Computed values

silicon dioxide (SiO2) (#122), Si-site Mg, 1 in 16; PBEsol+D3(BJ); total magnetization of the cell 2 μ_B; largest local spin magnetic moment μ_spin 0.389 μ_B
ordered Cd0.6Zn0.4S0.4Se0.6 (#160); r2SCAN+D3(BJ); reciprocal of the direction-averaged inverse hole effective mass 0.359 m_e